DFT results

[r2SCAN+rVV10//rev-vdW-DF2] bond-breaking step that turns adsorbed CH3C(O)CHCCH into adsorbed CH2C(O)CHCCH plus hydrogen adatom on Al/Ir-terminated IrAl(110) (remark: not checked against measurements): reaction energy (each species adsorbed separately) = -0.18 eV
[RPBE//rev-vdW-DF2] reaction MoF2* + H* → MoF* + HF* on Si-terminated Mo3Si(110) (remark: this method puts whole depositions too far uphill): reaction energy (each species adsorbed separately) = 0.39 eV
[rev-vdW-DF2] dissociation of adsorbed cyclo[C(CH2CH3)(SiH2)CHCHCHCH] into adsorbed EtCp and SiH2 on the Si-terminated (111) surface of NiSi2 (remark: not checked against measurements): reaction energy (each species adsorbed separately) = -0.06 eV
[rev-vdW-DF2 on r2SCAN+rVV10 geometries] fluorosilicate glass (SiOF) with 7% F (modelled as Si36F8O68), reaction Si-O + HF → Si-F + H-O of one molecule with one Si-O bond, at one 1.63 Å bond picked for a low product, with the attacked Si bonded to 4 O, and the leaving O to 2 Si at an angle of 123° to the bond (remark: the same calculation in r2SCAN+rVV10 missed its lab check on reaction energies; the glass is a bond-switching model): reaction energy (from the free gas and the empty glass, negative if favourable) = -0.61 eV
[r2SCAN+rVV10//rev-vdW-DF2] surface reaction CH2OH_ads → CH2_ads + OH_ads over W(110) (remark: not checked against measurements): reaction energy (each species adsorbed separately) = -1.85 eV
[rev-vdW-DF2//r2SCAN+rVV10] a-SiO2 slab with 4.1 surface OH per nm², reaction C2H5O* + H2 → EtOH + H* at a full inhibitor layer of ethanol (bound by EtOH + OH* → C2H5O* + H2O; 3.4 per nm²), 1.45 nm² supercell (remark: r2SCAN+rVV10 missed its lab check on layers' densities and losses; one patch of a glass that a learned potential made; the slab has a lower form): reaction energy (from the separated reactants to the adsorbed products) = 0.81 eV, reaction energy (from the separated reactants to the separated products) = 1.22 eV, desorption energy of the gaseous product = 0.42 eV
[rev-vdW-DF2] CHOH(a) → COH(a) + H(a) on the Ir(111) facet (remark: not checked against measurements): reaction energy (each species adsorbed separately) = -0.67 eV
[optB88-vdW//rev-vdW-DF2] SiN* → N* + Si* on Ru(0001) (remark: not checked against measurements): reaction energy (each species adsorbed separately) = -0.53 eV
[r2SCAN+rVV10//rev-vdW-DF2] the reaction C2H5* + O* → CH3CH* + OH* on Mo(321) (remark: not checked against measurements): reaction energy (each species adsorbed separately) = 0.73 eV
[r2SCAN+rVV10] NiAl(110), terrace coverage 6.5 Cl/nm², etch step *AlCl + *Cl → AlCl2(g) (the Al is an adatom, and takes Cl from the terrace), 0.92 nm² surface cell (remark: not checked against measurements; the open-shell product is less sure): reaction energy (to the separated products) = 3.01 eV, desorption energy of the gaseous product = 3.14 eV, desorption energy of the gaseous product (from its lowest adsorbed form found) = 3.54 eV
[RPBE//rev-vdW-DF2] surface reaction cyclo[CH(SiCl3)CHCHCHCH]* → (C5H5)* + SiCl3* over the Co/Si-terminated (100) plane of CoSi (remark: not checked against measurements): reaction energy (each species adsorbed separately) = -0.80 eV
[r2SCAN+rVV10] a-HfO2 slab with 6.7 surface OH per nm², reaction O-H* + Hf(MeCp)2Me2 → O-Hf(MeCp)Me2* + MeCpH (Hf(MeCp)2Me2 = dimethylbis(methylcyclopentadienyl)hafnium) at a full inhibitor layer of acetic acid (bound by AcOH + OH* → C2H3O2* + H2O; 6.7 per nm²), less one molecule per cell,, 1.19 nm² supercell (remark: not checked against measurements; a surface atom is drawn up, over an unknown barrier; one patch of a glass that a learned potential made): reaction energy (from the separated reactants to the adsorbed products) = 0.10 eV, reaction energy (from the separated reactants to the separated products) = 0.29 eV
[optB88-vdW//rev-vdW-DF2] the reaction SiCl2F2* → SiCl2F* + F* on Si-terminated TaSi2(10-12) (remark: not checked against measurements): reaction energy (each species adsorbed separately) = -0.36 eV
[r2SCAN+rVV10//rev-vdW-DF2] reaction Mo(N(CH3)2)2(NH2)* → Mo(HN(CH3)2)(N(CH3)2)(NH)* on Mo/N-terminated β-Mo2N(001) (remark: this method puts whole depositions too far uphill): reaction energy (each species adsorbed separately) = 0.12 eV
[r2SCAN+rVV10//rev-vdW-DF2] reaction SiFI* → SiI* + F* on Si-terminated ZrSi2(021) (axes c < a < b) (remark: not checked against measurements): reaction energy (each species adsorbed separately) = -0.40 eV
[rev-vdW-DF2] conversion of cyclo[CH(CH3)CH2CH2CH2CH2]* to cyclo[C(CH3)CH2CH2CH2CH2]* + H* over PtSi(011) (Si-terminated, axes chosen so that b < a < c) (remark: not checked against measurements): reaction energy (each species adsorbed separately) = -0.98 eV